Simulation summary

| Crystal | Symmetry | Method | Remark | E$_f$ [eV atom⁻¹] | measured |
|---|---|---|---|---|---|
| GeP | R3m | DFT (r2SCAN) | doubtful: it includes the strain energy of another functional's geometry | -0.02 | GeP (C2/m): formation enthalpy -21 kJ/mol (298.15 K) |
| Zn$_4$CuSc$_5$ | P4/mmm, #123 | DFT (PBEsol) | - | -0.36 | - |
| boron disulfide | P2$_1$/c, #14 | HSE06+D3(BJ) | doubtful: it includes the strain energy of another functional's geometry | -0.53 | - |
| NbHfLaN$_3$ | P2$_1$/m, #11 | vdW-DF-C09 | doubtful: it includes the strain energy of another functional's geometry | -1.89 | - |
| Ag$_3$AsO$_3$ | R3c, #161 | WC | - | -0.51 | - |
| Y$_5$AsSb$_4$ | I4/mmm, #139 | DFT (LDA) | doubtful: it includes the strain energy of another functional's geometry | -1.29 | - |
| HfPd2Au6 | C2/m | hybrid DFT (HSE06) | doubtful: it includes the strain energy of another functional's geometry | -0.37 | - |
| LaZnAsN | R3m | r2SCAN+SOC | doubtful: it includes the strain energy of another functional's geometry | -0.88 | - |
| Al$_4$BaO$_7$ | C2/c, #15 | DFT (PBEsol) | - | -3.07 | - |
| Sn$_3$Y$_3$Ge | Cmcm, #63 | PET-MAD-S 1.6 (machine-learned potential) | - | -0.75 | - |
| Sc$_3$S$_2$ | R$\bar{3}$c, #167 | hybrid DFT (HSE06) | doubtful: it includes the strain energy of another functional's geometry | -1.57 | - |
| SnPdGd | P$\bar{6}$2m, #189 | DFT (r2SCAN) | doubtful: it includes the strain energy of another functional's geometry | -0.94 | - |